First-principles data

1. gallium zinc oxide (amorphous, 1 Ga per 2 Zn), O atom (bonded to 4 Zn; 3.64 Å from the defect) at interstitial H (charge -1; as a hydroxyl; nearest metals Zn at 2.4 Å, Zn at 2.6 Å, Zn at 2.6 Å, Zn at 2.6 Å and Zn at 2.7 Å): DFT-r2SCAN (remark: such values missed their lab check; a learned potential made the glass; metals trap two of the electrons, and in HSE06 such forms are almost never as stable as charge +1; includes a lasting rearrangement of the glass) C_Q(¹⁷O) 1.84 MHz, electric-field-gradient (EFG) asymmetry η 0.64
2. hydrogen-containing amorphous carbon (36 at.% H, cell formula C₉₆H₅₄), reaction C=C + HCl → C(Cl)-CH of one molecule with one C=C bond, typical-bond average, N = 3: rev-vdW-DF2 on r2SCAN+rVV10 geometries (remark: the same calculation in r2SCAN+rVV10 missed its lab check on reaction energies; the glass is a bond-switching model) energy of reaction from the separated gas molecule and glass, negative when energetically favored 1.15 eV
3. CO adsorbed on OH-terminated Si(111), with one OH on each top Si atom, molecularly adsorbed at 0.87 per nm²: r2SCAN+rVV10 (remark: not checked against measurements; an idealized termination) adsorption energy E_ads (negative = exothermic) -0.23 eV
4. interstitial oxygen in amorphous gallium zinc oxide (Ga:Zn = 1:5), at a site where it rests at charge 0 as a peroxide ion, with O bonded to Ga at 1.93 Å, Zn at 2.03 Å, Zn at 2.18 Å, and O bonded to Zn at 2.07 Å, Ga at 2.25 Å: DFT-r2SCAN (remark: a learned potential made the glass; not checked against measurements, and a related check on crystals missed; a single hole may be bound too weakly; one site in one model; includes a lasting rearrangement of the glass) (0/-1) thermodynamic transition level above the valence band edge 0.00 eV, (-1/-2) thermodynamic transition level above the valence band edge 0.43 eV